Sc4RuRh (P4/mmm, #123) by r²SCAN => mean Bader charge on scandium atoms 1.24 e, mean Bader charge on ruthenium atoms -2.51 e, mean Bader charge on rhodium atoms -2.45 e